r2SCAN+U predicts that Na7Mn2Cl8F3 in Pmm2, No. 25 has a largest atomic magnetic moment of 4.17 μB and a magnetisation μ0M of 0.00 T.